interstitial C near the interface of SiO2 on the polar faces of 4H-SiC (model 3), 0.6 Å into the amorphous SiO2 from interface 2, the C face, (000-1), of 4H-SiC against SiO2, bonded to 1 C + 1 O at charge +2, bonded to 1 C + 1 H + 2 Si at charge -2 / hybrid DFT (HSE06) (remark: one site in one model; the defect moves or rebonds away from this site) / net spin moment of the cell at charge -1: 1 μ_B / length of the shortest bond formed by the C atom, with O, charge state -1: 1.383 Å / IAO partial charge on C (charge state -1): -0.20 e / largest atomic Hirshfeld spin population, on C, charge state -1: 0.50 μ_B
N on O's site near the interface of Al2O3 on Al0.25Ga0.75N(0001), 1.0 Å into the amorphous Al2O3 from interface 1, the Ga face, (0001), of Al0.25Ga0.75N against Al2O3, at a site bonded to 2 Al + 1 Ga / hybrid DFT (HSE06) (remark: one site in one model) / net spin moment of the cell at charge -1: 0.00 μ_B / length of the shortest bond formed by the N atom, with Al, charge state -1: 1.818 Å / IAO partial charge on N (charge state -1): -1.07 e
C on Ga's site with added H near the interface of Al2O3 on cation-terminated In0.5Ga0.5As(001), 2.9 Å into the In0.5Ga0.5As from interface 1, its upper cation-terminated (001) face against Al2O3 / hybrid DFT (HSE06) (remark: one site in one model; the defect moves or rebonds away from this site) / net spin moment of the cell at charge +2: 0.00 μ_B
O vacancy with 2 N in place of 2 O beside it near the interface of amorphous SiO2 on amorphous InGaZnO4, in the amorphous InGaZnO4, 6.4 Å away from interface 1 / hybrid DFT (HSE06) (remark: one site in one model) / net spin moment of the cell at charge 0: 0.00 μ_B